compound & space group & case & theory & remark & result & experiment \\
\hline
(100)-oriented vanadium dioxide surface & I4/m & thickness t = 5.0 Å & HSE03 & - & largest local magnetic moment (spin contribution) 1.267 μ_B & - \\
Pb3TiO5 & P21 & Li substituting for Pb (site 2 of 3), 1 in 12 & DSH & doubtful: the result may have an error that comes from the set-up or the analysis & largest local magnetic moment (spin contribution) 0.273 μ_B & - \\
Br$_4$CoCu$_2$ & I$\bar{4}$2m & - & DFT-HSE06 & - & largest local magnetic moment (spin contribution) 2.651 μ_B & - \\
(010)-oriented IrO$_4$Rb$_4$ surface & C2/m & thickness t = 12.9 Å & DFT (LDA) & - & largest local magnetic moment (spin contribution) 1.470 μ_B & - \\
(110)-oriented Co$_2$Rb$_2$RhS$_4$ surface & Fmmm & thickness t = 7.4 Å & DFT (LDA) & - & largest local magnetic moment (spin contribution) 1.764 μ_B & - \\
O$_2$RbTm & R$\bar{3}$m & - & DFT-HSE06 & - & largest local magnetic moment (spin contribution) 1.946 μ_B & - \\
(001)-oriented CsSe$_2$V surface & C2/c & thickness t = 5.3 Å & DFT-HSE06 & - & largest local magnetic moment (spin contribution) 1.939 μ_B & - \\
MnTeMoO6 & - & sheet & r2SCAN+rVV10 & - & largest local magnetic moment (spin contribution) 4.334 μ_B & - \\
Cd$_2$MgTe$_6$Zn$_3$ & Cm & neutral vacant cadmium site (site 1 of 2), 36 atoms/cell & DFT (LDA) & - & largest local magnetic moment (spin contribution) 0.002 μ_B & - \\
HfMn$_8$Ta$_3$ & P3m1 & - & DFT-r2SCAN & doubtful & largest local magnetic moment (spin contribution) 2.667 μ_B & - \\
gadolinium chromate(V) & I4$_1$/amd & (110) surface, thickness t = 5.1 Å & DFT-r2SCAN & - & largest local magnetic moment (spin contribution) 6.758 μ_B & - \\
Ba$_6$Ni$_2$O$_5$S$_3$ & C2 & - & DFT-HSE06 & - & largest local magnetic moment (spin contribution) 1.420 μ_B & - \\
Rb3NaW2O8 & P-3m1 & Cl substituting for O (2-fold site), 1 in 24 & DFT-HSE06 & doubtful: differences from other cells or methods may come from unequal k-meshes, smearings or other settings & largest local magnetic moment (spin contribution) 0.288 μ_B & - \\
Cs$_2$F$_6$Mo & P$\bar{3}$m1 & - & DFT-r2SCAN & - & largest local magnetic moment (spin contribution) 1.270 μ_B & - \\
HfMoNbO$_6$V & R3 & - & DFT-HSE06 & doubtful: the cells may be in different spin or electronic states, so their differences needn't come from the stated change & largest local magnetic moment (spin contribution) 2.554 μ_B & - \\
Co$_3$Ti$_4$ & R$\bar{3}$ & niobium atom occupying a titanium lattice site (next to 7 Co and 7 Ti), 1/16 substitution & DFT-r2SCAN & doubtful & largest local magnetic moment (spin contribution) 1.400 μ_B & - \\
(001)-oriented GaS$_8$V$_4$ surface & F$\bar{4}$3m & thickness t = 4.8 Å & DFT-PBEsol & - & largest local magnetic moment (spin contribution) 0.703 μ_B; mean density of states in a window of roughly ±0.2 eV centred on E$_F$ 0.282 states/eV per atom; degree of spin polarisation around E$_F$ -11.21 % & - \\
H$_2$MnO$_7$P$_2$ & C2/c & - & TASK & - & largest local magnetic moment (spin contribution) 4.683 μ_B & - \\
Br$_4$CsCu$_2$Li & I222 & neutral vacant copper site, 32 atoms/cell & SOGGA11-X & - & largest local magnetic moment (spin contribution) 0.727 μ_B & - \\
AlAsGaP & P3m1 & neutral aluminum antisite on the phosphorus site, 36 atoms/cell & DSH & - & largest local magnetic moment (spin contribution) 0.224 μ_B & - \\
(010)-oriented ClMnS$_2$Sb surface & Pnma & thickness t = 7.5 Å & r2SCAN+rVV10 & not the ground state & largest local magnetic moment (spin contribution) 4.437 μ_B & - \\
uranium oxyselenide & P4/nmm & - & LDA+U+SOC & - & largest local magnetic moment (spin contribution) 1.485 μ_B; maximum absolute m$_{orb}$ over all atomic sites 3.523 μ_B & ordered moment = 2.21 μB (for U, neutron diffraction) \\
Pt$_2$Se$_{10}$SnV$_2$ & Cm & two-dimensional structure, 2L & HSE06+D3(BJ) & - & largest local magnetic moment (spin contribution) 1.603 μ_B & - \\
UAu2Al2 & Cmme & (110) surface, 8.5 Å film & rVV10 & not the ground state; doubtful: differences from other cells or methods may come from unequal k-meshes, smearings or other settings & largest local magnetic moment (spin contribution) 2.510 μ_B & - \\